| Formula | Symmetry | Functional | V/N [A^3/atom] |
|---|---|---|---|
| C₄HfTaV₂ | Cmmm, orthorhombic | SevenNet-l3i5 (machine-learned potential) | 10.7 |